* Cs2 Li1 O4 V1 in #36: r²SCAN+rVV10 magnetic moment per atom 0.00 μB per atom
* Au3 Br1 Se2 Tl2 in #12: r²SCAN+rVV10 magnetic moment per atom 0.00 μB per atom
* As2 Cd3 Sn1 Te2 in #26: DFT-PBEsol magnetic moment per atom 0.00 μB per atom
* Sb3 Ti5 in #193: DFT-PBE magnetic moment per atom 0.14 μB per atom
* Ge1 O2 in #164: r²SCAN+U+rVV10 magnetic moment per atom 0.00 μB per atom
* Al7 Ce1 Cu2 in #65: DFT-PBE magnetic moment per atom 0.00 μB per atom
* Cs2LiCeBr6 elpasolite: DFT-r2SCAN magnetic moment per atom 0.10 μB per atom
* Au2 Cs3 Cu1 Sb2 in #12: DFT-r2SCAN magnetic moment per atom 0.00 μB per atom
* F6 Hg2 Re1 in #12: DFT-r2SCAN magnetic moment per atom 0.00 μB per atom
* RbBiHf2O6 in Pmm2: HSEsol magnetic moment per atom 0.00 μB per atom
* Fe1 La2 Li1 O6 in #148: r²SCAN+rVV10 magnetic moment per atom 0.00 μB per atom
* CdIn4Sb4Se in R3m: r²SCAN+rVV10 magnetic moment per atom 0.00 μB per atom
* Nb2 Sn1 Ti2 in #166: DFT-r2SCAN magnetic moment per atom 0.00 μB per atom
* Be2 Cs1 F5 in #213: r²SCAN0 magnetic moment per atom 0.00 μB per atom
* La2 Mn1 Ni1 O6 in #225: r²SCAN+U magnetic moment per atom 0.50 μB per atom; vs experiment: La2 Mn1 Ni1 O6 (double perovskite, P21/c): saturation moment per atom = 0.496 μB (ceramic, low temperature)
* RbAuBr4 in C2/c: DFT-PBE magnetic moment per atom 0.00 μB per atom
* F3 Sb1 in #148: HSE06+D3 magnetic moment per atom 0.00 μB per atom
* Co1 H3 O3 in #8: r²SCAN+U+rVV10 magnetic moment per atom 0.00 μB per atom
* Al1 Cr1 Li2 O4 in #12: r²SCAN+U magnetic moment per atom 0.00 μB per atom
* AgMn(CO3)2 in P-1: r²SCAN+U magnetic moment per atom 0.00 μB per atom
* Cu1 In2 Li1 Se4 in #82: r²SCAN+rVV10 magnetic moment per atom 0.00 μB per atom
* Ca1 F5 Fe1 in #15: r²SCAN+U magnetic moment per atom 0.00 μB per atom
* F11 Mn2 Rb7 in #139: r²SCAN+U magnetic moment per atom 0.00 μB per atom
* As2 Cs4 O7 in #8: DFT-PBE magnetic moment per atom 0.00 μB per atom
* Ni1 O3 Tl1 in #146: r²SCAN+U+rVV10 magnetic moment per atom 0.20 μB per atom
* LuCuS2 in Pnma: DFT-PBE magnetic moment per atom 0.00 μB per atom
* Ba3 Cl2 O5 Sc2 in #139: DFT-r2SCAN magnetic moment per atom 0.00 μB per atom
* Ca5 Mn2 Na4 Te9 in #12: DFT-r2SCAN magnetic moment per atom 0.00 μB per atom
* Ca5 H1 Sb3 in #193: DFT-PBE magnetic moment per atom 0.00 μB per atom
* F7 Zr2 in #11: DFT-PBE magnetic moment per atom 0.00 μB per atom
* Hg1 Pd1 in #194: DFT-r2SCAN magnetic moment per atom 0.00 μB per atom
* CsInBiSb in C2/m: r²SCAN+rVV10 magnetic moment per atom 0.00 μB per atom